crystal; case; theory; remark; log₁₀ of the uptake-rate ratio of oxidized Co to SiO2 at 150 °C; log₁₀ of the uptake-rate ratio of oxidized Co to SiO2 at 250 °C; log₁₀ of the uptake-rate ratio of oxidized Co to SiO2 at 350 °C
wurtzite CoO(0001) with 5.7 bridging OH per nm² (a model of cobalt's native oxide) versus amorphous SiO2 with 4.1 OH per nm²; "initial uptake of HfCl4 after the inhibitor butanethiol (100 Pa; a layer with a one-molecule gap in each cell wherever it stays), p_precursor = 10 Pa"; transition-state theory on r2SCAN+rVV10 (no better than guessing on published processes); "this method missed its lab check on sticking probabilities; first steps on ideal surfaces, not a film's selectivity; one patch of a glass that a learned potential made; the slab has a lower form; this approach missed its lab check on selectivity; uptake on oxidised Co is rough"; -7.7; -7.1; -6.6